r²SCAN+rVV10//rev-vdW-DF2 gives the reaction between adsorbed Ru(acac)2 and one oxygen adatom on Ru(0001) yielding surface-bound Ru(CH3C(O)CHC(CH2)O)(acac) and OH species (acac: acetylacetonate) (remark: this method puts whole depositions too far uphill) a reaction energy for separately adsorbed reactants and products of 0.00 eV.
RPBE//r²SCAN+rVV10 gives the etch step (*O)2SiF2 + NH3(g) → (*O)SiF2(NH2) + *OH (NH3 breaking the Si-O back bond; once the site has reacted with 1 HF) on amorphous SiO2 surface bearing 4.1 OH per square nanometer (central Si with r(Si–F) = 1.57, 1.58 Å and r(Si–O) = 1.59, 1.61 Å before reaction, scissile bond 1.59 Å, A_cell = 1.45 nm²) (remark: not checked against measurements; one patch of a glass that a learned potential made; one site of one small amorphous model; other bonds change too; the surface is metastable, as it has a lower form) a reaction energy from separated reactants to product of 0.31 eV.